DFT results

We ran transition-state theory on optB88-vdW//r2SCAN+rVV10 on tricarbonyl(2,3-dimethylbutadiene)ruthenium adsorbed on a full inhibitor layer of butylphosphonic acid (bound by BuPO3H2 → PC4H10O3* + ½ H2; 5.4 per nm²), less one molecule per cell, on clean Cu(111) surface (10 Pa gas pressure, 1.48 nm² cell) (remark: not checked against measurements; the reference layer relaxed to a lower form; with estimated vibrations) and found that its log10 of the equilibrium fractional coverage of the molecular (non-dissociated) precursor state at 250 °C, ignoring its reactions is -9.3.
We ran rev-vdW-DF2 with spin-orbit coupling on trilayer WSe₂–MoSe₂–WSe₂ stacked AbA–BcB–AbA from the bottom up (site order bottom to top, uppercase = anion, coherently strained layers) (remark: not checked against measurements) and found that its valence-band maximum (VBM) at K vs. vacuum above the slab is -5.088 eV, its wavefunction weight on layer 1 from the bottom at the valence band edge Ev is 50 %, its wavefunction weight on layer 2 from the bottom at the valence band edge Ev is 0.00 %, its wavefunction weight on layer 3 from the bottom at the valence band edge Ev is 50 %, its E_CBM(0.56 Γ→K) − E_vac (top side) is -4.101 eV and its layer-projected weight of the conduction band minimum (CBM) on layer 1 from the bottom is 24 %.
We ran CCSD(T) with measured sublimation enthalpies on the reaction MoOF4(g) + 2/9 (CH3)3CNH2(g) → Mo(s) + 7/9 CF2O(g) + 1/9 CO2(g) + 1/9 N2(g) + 22/9 HF(g) and found that its ΔH(298 K) of reaction is 1.39 eV.
We ran PW6B95-D3(BJ)//ωB97X-D3(BJ) on an intermediate complex in the gas-phase insertion reaction of AlF₃ with SiH₂ forming Al(SiH₂F)F₂ (S = 0, new bonds formed and old bonds not yet broken) (remark: not checked against measurements) and found that its ΔH_298 with respect to the isolated reactants is -143.0 kJ mol⁻¹.
We ran r2SCAN + T-matrix and Boltzmann transport on P-site F in indium(III) phosphide (q = 0, F displaced into an interstitial–vacancy-like geometry, n_def = 1 × 10²⁰ cm⁻³) (remark: this method missed its lab check; rough, as an atom is too loosely held to be harmonic) and found that its mean inverse phonon lifetime at 0.5 THz from the defect mass difference alone is 0.00054 ns⁻¹, its mean inverse phonon lifetime at 1 THz from the defect mass difference alone is 0.011 ns⁻¹, its mean inverse phonon lifetime at 1.5 THz from the defect mass difference alone is 0.091 ns⁻¹, its mean inverse phonon lifetime at 2 THz from the defect mass difference alone is 0.47 ns⁻¹ and its mean inverse phonon lifetime at 3 THz from the defect mass difference alone is 0.35 ns⁻¹.
We ran optB88-vdW//rev-vdW-DF2 on (CH3)3CNH2 adsorbed on Ir(111) (remark: the same calculation in rev-vdW-DF2 missed its lab check) and found that its binding energy to the surface (negative if bound) is -1.62 eV and its E_form (ref. CH₄(g), NH₃(g), H₂(g)) is 0.98 eV.
We ran r2SCAN + spin-orbit coupling + Boltzmann transport with a constant mean free path on CrGa₄ (space group Im3̄m) (at the r2SCAN equilibrium geometry) (remark: the same calculation in r2SCAN missed its lab check; the mean Hall coefficient's sign depends on the scattering that is assumed; may not be converged) and found that its ordinary RH at 295 K (low-field limit, negative if electron-like) is 51.0 ×10⁻¹⁰ m³/C.
We ran DFT-r2SCAN on antipolar orthorhombic (Pbca) ZrO2 with Al on 12.5% of the cation sites, Ge on 6.25% of the cation sites and compensating vacancies on 3.12% of the O sites (stress-free, one quasi-random Zr26Al4Ge2O62 cell) (remark: not checked against measurements; the polar phase is strongly distorted) and found that its ΔE vs. Pca2_1 is -5.4 meV per formula unit.